First-principles data

| formula | case | theory | remark | result |
|---|---|---|---|---|
| a-InGaZnO4 model prepared by cooling at 270 K/ps | O atom (bonded to 2 In and 1 Zn at 1.93 to 2.11 Å), melt-quench model no. 2, without defects | r2SCAN with semicore states | such values missed their lab check; a learned potential made the glass | quadrupole coupling C_Q of ¹⁷O 5.47 MHz |
| amorphous multicomponent oxide with In, Ga and Zn cations in a mole ratio of 1:1:2 | O atom (bonded to 3 In and 1 Zn; 3.07 Å from the defect) at an O vacancy holding one H (charge +1; as H on metal; the missing O was bonded to 1 In and 2 Zn; nearest metals Zn at 1.8 Å, Zn at 1.9 Å, In at 2.8 Å, Zn at 2.8 Å and Zn at 3.3 Å) | HSE06 on r2SCAN geometries | such values missed their lab check; a learned potential made the glass; the sign means little, as η is near 1 | quadrupole coupling C_Q of ¹⁷O -2.37 MHz |
| amorphous In-Ga-Zn oxide (In:Ga:Zn = 1:1:4) | O atom (of a hydroxyl; neighbours Zn at 2.00 Å (which has 4 O), Zn at 2.03 Å (4 O), Zn at 2.08 Å (6 O); H at 1.002 Å; 1.0 Å from the defect) at interstitial H (charge +1; as a hydroxyl; nearest metals Zn at 2.4 Å, Zn at 2.4 Å, Zn at 2.5 Å, Zn at 2.7 Å and Zn at 2.8 Å) | HSE06 on r2SCAN geometries | such values missed their lab check; a learned potential made the glass | quadrupole coupling C_Q of ¹⁷O -4.59 MHz; field-gradient asymmetry η 0.35 |
| amorphous multicomponent oxide with In, Ga and Zn cations in a mole ratio of 2:1:2 | O atom (bonded to 2 Ga and 1 Zn; to 1 In and 2 Ga without the defect; 2.82 Å from the defect) at an O vacancy (charge 0; the missing O was bonded to 1 In and 2 Ga; nearest metals Ga at 1.2 Å, In at 1.9 Å, Ga at 2.1 Å, Ga at 3.3 Å and Zn at 3.4 Å) | HSE06 on r2SCAN geometries | such values missed their lab check; a learned potential made the glass; it may ionize in a larger cell | quadrupole coupling C_Q of ¹⁷O 3.24 MHz |
| amorphous multicomponent oxide with In, Ga and Zn cations in a mole ratio of 2:2:1 | O atom (bonded to 2 In and 1 Ga; 3.66 Å from the defect) at interstitial H (charge -1; as H on metal; nearest metals In at 1.9 Å, In at 2.0 Å, Ga at 2.6 Å, Ga at 3.1 Å and In at 3.1 Å) | r2SCAN | such values missed their lab check; a learned potential made the glass; usually not the lowest form at this charge | quadrupole coupling C_Q of ¹⁷O 4.51 MHz; field-gradient asymmetry η 0.12 |
| In2O3 in the amorphous state | O atom (neighbours In at 2.11 Å (which has 5 O), In at 2.26 Å (5 O), In at 2.26 Å (5 O), In at 2.62 Å (6 O); 2.75 Å from the defect) at an O vacancy (charge 0; the missing O was bonded to 3 In; nearest metals In at 1.5 Å, In at 2.0 Å, In at 2.3 Å, In at 3.4 Å and In at 3.6 Å) | HSE06 on r2SCAN geometries | such values missed their lab check; a learned potential made the glass; it may ionize in a larger cell | quadrupole coupling C_Q of ¹⁷O -4.10 MHz; field-gradient asymmetry η 0.63 |
| amorphous In-Ga-Zn oxide (In:Ga:Zn = 1:3:2) | O atom (bonded to 1 Ga and 2 Zn at 1.84 to 1.94 Å), defect-free, quenched sample 2 | r2SCAN with semicore states | such values missed their lab check; a learned potential made the glass | quadrupole coupling C_Q of ¹⁷O 3.84 MHz |
| amorphous multicomponent oxide with In, Ga and Zn cations in a mole ratio of 2:1:1 | O atom (bonded to 3 In and 1 Zn; 3.17 Å from the defect) at an O vacancy (charge 0; the missing O was bonded to 3 In and 1 Zn; nearest metals In at 1.8 Å, In at 2.0 Å, Zn at 2.1 Å, In at 2.6 Å and Ga at 3.3 Å) | LAK on r2SCAN geometries | such values missed their lab check; a learned potential made the glass | quadrupole coupling C_Q of ¹⁷O 1.93 MHz |
| amorphous In-Ga-Zn oxide (In:Ga:Zn = 5:1:3) | O atom (bonded to 4 In; 2.71 Å from the defect) at an O vacancy (charge 0; the missing O was bonded to 4 In; nearest metals In at 1.8 Å, In at 2.2 Å, In at 2.3 Å, In at 2.5 Å and In at 3.7 Å) | LAK on r2SCAN geometries | such values missed their lab check; a learned potential made the glass | quadrupole coupling C_Q of ¹⁷O 2.70 MHz |
| amorphous multicomponent oxide with In, Ga and Zn cations in a mole ratio of 10:1:1 | O atom (bonded to 4 In; 3.40 Å from the defect) at an O vacancy (charge 0; the missing O was bonded to 2 In and 1 Ga; nearest metals Ga at 1.8 Å, In at 2.1 Å, In at 2.6 Å, In at 3.1 Å and In at 3.2 Å) | HSE06 on r2SCAN geometries | such values missed their lab check; a learned potential made the glass; it may ionize in a larger cell | quadrupole coupling C_Q of ¹⁷O 3.12 MHz |
| amorphous Ga-Zn-O with Ga:Zn = 2:1 | O atom (bonded to 3 Ga at 1.86 to 1.91 Å) (the higher in coupling of 2 such), melt-quench model no. 2, without defects | HSE06 on r2SCAN geometries | such values missed their lab check; a learned potential made the glass | quadrupole coupling C_Q of ¹⁷O 5.91 MHz |
| amorphous Ga-Zn-O with Ga:Zn = 5:1 | O atom (bonded to 3 Ga at 1.84 to 1.95 Å), melt-quench model no. 1, without defects | LAK on r2SCAN geometries | such values missed their lab check; a learned potential made the glass | quadrupole coupling C_Q of ¹⁷O 4.82 MHz |
| Ga2O3 in the amorphous state | O atom (bonded to 4 Ga; 2.47 Å from the defect) at an O vacancy holding one H (charge -1; as H on metal; the missing O was bonded to 3 Ga; nearest metals Ga at 1.3 Å, Ga at 1.6 Å, Ga at 2.6 Å, Ga at 3.5 Å and Ga at 3.5 Å) | LAK on r2SCAN geometries | such values missed their lab check; a learned potential made the glass; metals trap two of the electrons, and in HSE06 such forms are almost never as stable as charge +1 | quadrupole coupling C_Q of ¹⁷O -1.70 MHz |
| amorphous multicomponent oxide with In, Ga and Zn cations in a mole ratio of 1:3:6 | O atom (bonded to 1 Ga and 2 Zn; 3.56 Å from the defect) at interstitial H (charge -1; as a hydroxyl; nearest metals Ga at 2.4 Å, Zn at 2.5 Å, Zn at 2.6 Å, Zn at 2.7 Å and Ga at 2.9 Å) | HSE06 on r2SCAN geometries | such values missed their lab check; a learned potential made the glass; metals trap two of the electrons, and in HSE06 such forms are almost never as stable as charge +1; includes a lasting rearrangement of the glass; the sign means little, as η is near 1 | quadrupole coupling C_Q of ¹⁷O -4.94 MHz |
| amorphous In-Ga-O with In:Ga = 3:1 | O atom (bonded to 2 In and 2 Ga; to 2 In and 1 Ga without the defect; 2.51 Å from the defect) at an O vacancy holding two H (charge 0; as two H on metals; the missing O was bonded to 1 In and 2 Ga; nearest metals Ga at 1.9 Å, Ga at 2.0 Å, In at 2.3 Å, In at 3.2 Å and Ga at 3.2 Å) | LAK on r2SCAN geometries | such values missed their lab check; a learned potential made the glass | quadrupole coupling C_Q of ¹⁷O 2.63 MHz |
| amorphous multicomponent oxide with In, Ga and Zn cations in a mole ratio of 3:1:1 | O atom (bonded to 2 In and 2 Ga; 2.84 Å from the defect) at an O vacancy holding one H (charge +1; as H on metal; the missing O was bonded to 3 In; nearest metals In at 2.1 Å, In at 2.1 Å, In at 2.1 Å, Ga at 3.5 Å and In at 3.8 Å) | r2SCAN | such values missed their lab check; a learned potential made the glass | quadrupole coupling C_Q of ¹⁷O 4.29 MHz; field-gradient asymmetry η 0.58 |